Q: What does PBEsol give for Au substituting for Cu in CaMgCu (P4/nmm) (12.5% Au)?
A: The density of states N(E) averaged over approximately E$_{F}$ ± 0.4 eV is 0.579 states/eV per atom.

Q: What does HSE06 give for LaZr$_{4}$Se$_{8}$ (lanthanum zirconium selenide) (R$\bar{3}$m, no. 166)?
A: The density of states N(E) averaged over approximately E$_{F}$ ± 0.4 eV is 0.320 states/eV per atom.

Q: What does HSE06 give for Cl replacing B in AlB2-type ScB$_{2}$ (P6/mmm, no. 191) (1 in every 16 substituted)?
A: The density of states N(E) averaged over approximately E$_{F}$ ± 0.4 eV is 0.201 states/eV per atom.

Task: estimate the WC result for intermetallic AgGaSn$_{2}$ (P4/mmm, no. 123).
Answer: density of states N(E) averaged over approximately E$_{F}$ ± 0.4 eV 0.380 states/eV per atom